{"compound": "GaAl2P3", "space_group": "C222", "method": "TASK", "computed energy gap [eV]": 2.49}
{"compound": "SnInAu", "space_group": "Pmn2₁, no. 31", "method": "r2SCAN", "DOS within ~0.4 eV of EF [states/eV per atom]": 0.395, "Drude plasma energy ħω_p averaged over directions [eV]": 6.051, "direction-averaged resistivity scaling figure of merit (ρ0λ) [10⁻¹⁶ Ω m²]": 12.92}
{"compound": "Ag₄Nb", "space_group": "I4/m, no. 87", "system": "-3% isotropic strain within the (001) plane", "method": "PET-OMAD-S (machine-learned potential)", "strain energy per atom [meV per atom]": 13.68, "mean biaxial stress (tension positive) [GPa]": -4.883}
{"compound": "CoRhTa", "space_group": "P6₃/mmc, no. 194", "system": "-1.5% isotropic strain within the (0001) plane", "method": "r2SCAN", "DOS within ~0.2 eV of EF [states/eV per atom]": 0.855, "strain energy per atom [meV per atom]": 11.17, "mean biaxial stress (tension positive) [GPa]": -9.096}
{"compound": "Hg₂Cd₂STe₃", "space_group": "R3m, no. 160", "method": "Stillinger-Weber (force field)", "min. optical phonon freq. at Γ (imag. as negative) [1/cm]": 30.54}
{"compound": "ZnInGaHfN4", "space_group": "Pm", "method": "r2SCAN+SOC", "mean atomic volume [Å³ per atom]": 13.5}
{"compound": "Sc₂MnO", "space_group": "R3m, no. 160", "method": "RPA@PBEsol", "remark": "doubtful: it includes the strain energy of another functional's geometry", "formation energy [eV per atom]": -1.45}
{"compound": "Mg3BN3", "space_group": "P4/mmm", "method": "PET-MAD-S 1.6 (machine-learned potential)", "Hill-averaged shear modulus GH [GPa]": 50.10, "Young's modulus (Voigt–Reuss–Hill average) [GPa]": 131.7, "elastic constant C11 [GPa]": 275.5, "elastic constant C12 [GPa]": 26.23, "elastic constant C13 [GPa]": 42.78, "elastic constant C33 [GPa]": 292.9}